Computed values

O4 Si1 Sn1 (Cmmm), (001) biaxial strain, ε = +1.6% / LDA / average volume per atom: 10.1 A^3/atom
Nb1 O5 Ta1 (Pm), (001) biaxial strain, ε = +2% / HSE06@PBE / computed E_gap: 3.39 eV
In1 Nb1 O4 (Cmmm) / r²SCAN / direction-averaged hole mass m_h (harmonic mean): 1.920 m_e
Cd2 Hg5 S7 (R3m) / Stillinger-Weber (force field) (remark: without LO-TO splitting) / highest Γ-point phonon frequency: 369 cm-1
Ca1 Ir6 Si4 Zr1 (P6/mmm), pressure: 9 GPa / PBE / a-axis length: 5.417 Å / unit-cell edge length c: 7.346 Å / mass per unit volume: 12.43 g/cm^3 / mean nearest-neighbor separation: 2.521 Å / smallest first-neighbour distance of silicon: 2.391 Å / distance from silicon to the furthest atom in its first coordination sphere: 2.433 Å
Hg2SSe (P-4m2), on the lattice of Cd2SSe / PBE / incompressibility: 55 GPa
1T-HfS2 (P-3m1) / PBE+D3(BJ) / computed E_gap: 0.86 eV [measured: band gap 2.0 eV (indirect)]
Ge1 N1 Na1 O1 (Pca2_1) / PBEsol (remark: doubtful) / direction-averaged hole mass m_h (harmonic mean): 2.970 m_e
Nb1 O4 Y1 (I4_1md) / PBE+U (remark: doubtful) / average electron effective mass: 2.81 m_e
Al1 As4 Ga1 In2 (P3m1) / PBE / average volume per atom: 26.6 A^3/atom
Cu1 Ru1 Ti2 (P2_1/m) / PET-OMat-S (machine-learned potential) (remark: without LO-TO splitting) / highest Γ-point phonon frequency: 279 cm-1
P1 Ta1 (I4_1md), uniaxial strain ε = -1.5% along [100] / PBEsol / lowest zone-centre optic mode frequency (negative when imaginary): 142.9 cm-1
Bi1 O2 (P4_2/mnm), uniaxial strain ∥ [001]: +3.6%, transverse dimensions constant / PET-OMat-S (machine-learned potential) / energy relative to the unstrained structure: 15.09 meV atom⁻¹ / applied uniaxial stress (σ > 0 for tension): 8.062 GPa
Ga1 Li1 Mg6 O8 (P4/mmm), uniaxial strain ε = +1% along [110] / PBE / average electron effective mass: 0.42 m_e
C54 TiSi2 (Fddd), at 3 GPa / r²SCAN / average DOS within approximately ±0.2 eV of the Fermi level: 0.337 states/eV per atom
Al2 Ba3 In2 (Immm) / PET-MAD-S 1.6 (machine-learned potential) / lowest zone-centre optic mode frequency (negative when imaginary): 45.87 cm-1
Ba4 Ge1 Se1 Te4 (R3m) / optB88-vdW / computed E_gap: 0.80 eV
Ag1 Al1 Li4 Sn2 (C2/m) / PBE / average DOS within approximately ±0.2 eV of the Fermi level: 0.249 states/eV per atom
O6 Sr2 Ti1 Zr1 (P4/mbm) / PBEsol / average electron effective mass: 0.64 m_e
hcp Fe, (0001) in-plane biaxial strain of +1.5%, no out-of-plane cell relaxation / PBEsol / lowest zone-centre optic mode frequency (negative when imaginary): 239.4 cm-1
C15 ZrV2 (Fd-3m), (001) in-plane biaxial strain of +2.4%, no out-of-plane cell relaxation / MACE-MPA-0 (machine-learned potential) / lowest zone-centre optic mode frequency (negative when imaginary): -69.77 cm-1
Cd1 P2 (I4_122), +1.5% [110]/[001] shear strain / r²SCAN / direction-averaged hole mass m_h (harmonic mean): 0.540 m_e / energy relative to the unstrained structure: 0.665 meV atom⁻¹ / τ_shear: 0.630 GPa
As1 Ga1 In1 P1 (R3m), (0001) biaxial strain, ε = -1.5% / PBE / out-of-plane strain normal to (0001): 0.745 %
In4 P1 Sb3 (Pmm2) / PBE / average volume per atom: 33.8 A^3/atom
Mg1 O2 Zn1 (Cm), uniaxial strain ε = -1.2% along [010] / PBE / average electron effective mass: 0.26 m_e
Pd1 Pt1 Si1 (F-43m) / PBEsol / average DOS within approximately ±0.2 eV of the Fermi level: 0.455 states/eV per atom / Fermi velocity averaged over the Fermi surface: 6.483 10⁵ m/s
Li3N (P6/mmm), +2% biaxial strain in the (0001) plane / HSE06 / computed E_gap: 1.89 eV [measured: unstrained Li3N (P6/mmm): band gap 2.2 eV (300 K)]
Hf1 O8 Si2 Zr1 (Cm) / r²SCAN / lowest zone-centre optic mode frequency (negative when imaginary): 117.5 cm-1 / average high-frequency dielectric constant: 3.584 / n_∞ (orientational average): 1.893
Al1 Ga1 In2 O6 (Cm), (001) biaxial strain, ε = +1% / PBE0@PBE / computed lowest direct bandgap: 3.901 eV
C7 Si5 (Amm2) / LDA / average DOS within approximately ±0.4 eV of the Fermi level: 0.225 states/eV per atom
In1 Mn2 Na1 S4 (I-42m) / optB88-vdW / magnetic moment: 0.00 μ_B/atom
Al3 As1 Sb2 (P3m1) / LDA / direction-averaged hole mass m_h (harmonic mean): 0.164 m_e